{"formula": "an extra Sb atom in amorphous ZrB2", "case": "relaxed from the largest voids, mean over sites", "xc": "r2SCAN meta-GGA", "remark": "not checked against measurements; a learned potential made the glass", "formation energy in the Sb-rich limit (bulk Sb reference) [eV]": 2.22}
{"formula": "interstitially incorporated Si in amorphous Ni50Zr50", "case": "seeded in the largest open-volume sites and relaxed, site-averaged", "xc": "PBEsol on r2SCAN geometries", "remark": "not checked against measurements; a learned potential made the glass", "formation energy in the Si-rich limit (bulk Si reference) [eV]": -1.33, "E_sol at the saddle point of the easiest hop, referenced to bulk Si [eV]": -0.57}
{"formula": "ZrN", "sg": "Fm-3m", "case": "Br_i center, lowest-energy site, kick-out configuration with Br on the N site, Br coordinated by 4 N and 6 Zr, host N displaced from lattice sites, Br referenced to Br2 gas", "xc": "r2SCAN+rVV10 on rescaled r2SCAN geometries", "remark": "not checked against measurements; the small cell strains the interstitial, raising its energy", "solution energy E_sol excluding zero-point energy [eV]": 8.76, "solution energy with zero-point vibrational energy (ZPVE) evaluated at the r2SCAN level [eV]": 8.80}
{"formula": "amorphous Al2SiO5 network", "case": "one Kr atom, lowest-energy interstitial site of one cell, centre 2.55 Å from the nearest pristine host atom, shortest contact with the host Kr···O 2.76 Å", "xc": "r2SCAN+rVV10", "remark": "not checked against measurements; a learned potential made the glass; bonds of the glass change; counted from a lower form of the glass", "solution energy (relative to the free gas, negative if bound) [eV]": 1.19, "ZPE term in the dissolution energy [eV]": 0.03}
{"formula": "Ta4N5", "sg": "I4/m", "case": "Zn_Ta center", "xc": "PBEsol on r2SCAN geometries", "remark": "not checked against measurements", "Zn impurity formation energy, referenced to bulk Zn and bulk Ta [eV]": 3.29}
{"formula": "Ni2Si", "sg": "Pnma", "case": "vanadium atom occupying a silicon lattice site, chemical potentials bounded by the elemental phases or spontaneous vacancy formation, competing compounds not considered", "xc": "PBEsol on r2SCAN geometries", "remark": "not checked against measurements", "solution energy of V under Ni-rich conditions, relative to bulk V [eV]": -0.18, "solution energy of V under Si-rich conditions, relative to bulk V [eV]": 1.69}
{"formula": "amorphous Zr2Al2O7 network", "case": "one triplet O2 molecule, lowest-energy interstitial site of one cell, centre 2.56 Å from the nearest pristine host atom, shortest contact with the host O···Al 2.24 Å", "xc": "PBE0-D3(BJ) on r2SCAN+rVV10 geometries", "remark": "not checked against measurements; a learned potential made the glass; the search can miss sites where the gas takes an electron or reacts", "solution energy (relative to the free gas, negative if bound) [eV]": 1.10}
{"formula": "Fe", "sg": "Im-3m", "case": "one boron atom captured by a single vacancy, ferromagnetic, B coordinated by 14 Fe, including the vacancy formation energy, referenced to B2H6 with H2 released", "xc": "r2SCAN on rescaled RPBE geometries", "remark": "not checked against measurements; this functional tends to overestimate metals' moments", "solution energy E_sol excluding zero-point energy [eV]": 0.86, "heat of solution with the ZPE correction calculated in RPBE [eV]": 0.45}